## triclinic Rb4Th2(P2Se6)3 in P-1, triclinic, electron self-trapping
r2SCAN+rVV10 results
remark: the carrier may be free
self-trapping energy: 0.33 eV
energy level below the conduction band minimum: 0.90 eV
strain energy of the distorted lattice: 0.57 eV

## Ta2WS6 in C2/m
r2SCAN+rVV10 results
area-normalized exfoliation energy: 22.6 meV Å⁻²
energy cost per atom of exfoliating a layer: 73 meV/atom
E_exf (lower-energy stacking): 23.9 meV Å⁻²
monolayer density of states at the Fermi level: 0.24 per eV per atom
energy overlap between the valence and conduction bands of a single layer: 0.12 eV

## monoclinic InGaZnO4 in P2/m, monoclinic, complex formed by an Al atom occupying a Ga lattice site and an Al atom occupying a Ga lattice site, ordered mixed crystal
DFT-HSE06 results
net spin moment at charge 0: 0 Bohr magnetons

## rhombohedral La3SnO6(10-11) surface in R-3, rhombohedral, top layer O, then La, from the bulk band edges
DFT-r2SCAN results
IP: 3.51 eV

## hexagonal BiTa7O19 in P-6c2, hexagonal, O vacancy, 4h site at (1/3, 2/3, 0.17)
r2SCAN with HSE06 band edges results
remark: further charges may be stable
FWHM at 300 K of the luminescence from hole capture by a centre of charge +1: 0.68 eV

## LaInxSc1−xO3 (x = 0.125) in Pnma, orthorhombic, substitutionally disordered alloy
DFT-r2SCAN results
mean atomic volume: 13.4 Å^3/atom

## rhombohedral Mg2Ni3Rh(0001) surface in R-3m, rhombohedral, top layer a half-occupied layer of Mg, then Rh
DFT-r2SCAN results
WF: 3.98 eV

## monoclinic Ba2TiS4 in P2_1/m, monoclinic, Cl atom occupying a S lattice site, atomic position 2e: 0.63, 0.25, 0.95
r2SCAN+rVV10 with HSE06 band edges results
remark: further charges may be stable
zero-phonon line for hole capture in charge state 0: 2.50 eV
relaxation energy E_rel (hole capture, initial charge 0): 0.54 eV
mean phonon energy ħω for hole capture at q = 0: 33 meV
lower-bound Huang-Rhys factor for capture of a hole by the defect with charge 0: 16.7
classical barrier ΔEb for non-radiative hole capture in the 0 charge state: 1.75 eV
emission peak energy for radiative hole capture in charge state 0: 1.95 eV

## tetragonal NbPt2Zn(0 0 1) surface in P4/mmm, tetragonal, top layer Zn, then Pt and, on the other side, top layer Pt, then Nb
DFT-r2SCAN results
average surface energy: 1.69 J/m²
mean direction-averaged surface stress (tensile positive): 1.0 N/m

## orthorhombic BaSbO2F in Cmcm, orthorhombic, F vacancy, in the growth regime where the defect forms most readily
r2SCAN with HSE06 band edges results
remark: further charges may be stable
E_f(q = +1, EF = E_VBM): -1.33 eV
E_f(q = 0, EF = E_VBM): 1.55 eV

## wurtzite-stannite Cu2CdSiSe4, Mg atom occupying a Cu lattice site
DFT-HSE06 results
remark: further charges may be stable
(0/+) thermodynamic transition level above the valence band edge: 1.55 eV
(0/+) thermodynamic transition level below the conduction band edge: 0.02 eV

## B2 ZrCo in Pm-3m, (111) surface, ending in half a plane of Co over Zr
DFT-r2SCAN results
E_surf: 2.32 J/m²